Computed values

## GaAu4Cu4 (I4/mmm)
r²SCAN results
average volume of copper atoms by Bader partitioning: 11.8 Å3
average volume of gold atoms by Bader partitioning: 18.5 Å3
average volume of gallium atoms by Bader partitioning: 11.6 Å3

## IrFeBiO6 (P-31c)
r2SCAN+U results
average volume of bismuth atoms by Bader partitioning: 14.0 Å3
average volume of iron atoms by Bader partitioning: 8.4 Å3
average volume of iridium atoms by Bader partitioning: 11.4 Å3
average volume of oxygen atoms by Bader partitioning: 11.8 Å3

## lithium platinate (C2/m)
r²SCAN results
average volume of lithium atoms by Bader partitioning: 3.0 Å3
average volume of platinum atoms by Bader partitioning: 12.2 Å3
average volume of oxygen atoms by Bader partitioning: 12.5 Å3

## Ga3NiNb12 (Pmmm)
r²SCAN results
average volume of niobium atoms by Bader partitioning: 16.9 Å3
average volume of nickel atoms by Bader partitioning: 16.3 Å3
average volume of gallium atoms by Bader partitioning: 17.6 Å3